Simulation summary

Calculations on a sheet of NbSSe (biaxial in-plane strain ε = +1%) with PBEsol yield a mean distance to the nearest neighbour of 2.506 Å, a height between the outermost atoms of 3.198 Å, a shortest distance from Nb to its first shell of neighbours of 2.458 Å and a longest distance from Nb to its first shell of neighbours of 2.603 Å.
Calculations on Hf2N4TiZr [No. 8] with PET-MAD-S 1.6 (machine-learned potential) (remark: without LO-TO splitting) yield a highest zone-center phonon frequency of 559 cm⁻¹.
Calculations on Al2NiRu [No. 123] with PBE yield a lattice constant a of 3.003 Å, a lattice constant c of 5.720 Å, a density of 6.878 g/cm³, a mean distance to the nearest neighbour of 2.560 Å, a shortest distance from Ru to its first shell of neighbours of 2.560 Å and a longest distance from Ru to its first shell of neighbours of 3.003 Å.
With MACE-MPA-0 (machine-learned potential), we obtain for FePd [No. 194] (remark: without LO-TO splitting) a highest zone-center phonon frequency of 226 cm⁻¹.
Calculations on AlGaInP3 [No. 8] with PET-OMat-S (machine-learned potential) yield a volume of 22.6 Å³ per atom.
Calculations on a sheet of Se2Ti (biaxial in-plane strain ε = -1.5%) with vdW-DF-cx yield a work function of 5.46 eV.
Calculations on BiO6Pb2Ta [No. 148] (+1% strain applied along the [11-20] axis) with PBE yield an energy relative to the unstrained cell of 0.435 meV/atom and a uniaxial stress, positive in tension of 1.036 GPa.
Calculations on Al2GaInS6 [No. 146] with PBEsol yield a volume of 18.4 Å³ per atom.